First-principles data

Crystal; Symmetry; Functional; C_abs/V of a small sphere in water (400–700 nm) [μm²/μm³]; C_abs/V of a small sphere in water (700–1350 nm) [μm²/μm³]
tetragonal MgCuIn₄; I4/mcm; r²SCAN; 6.2; 1.8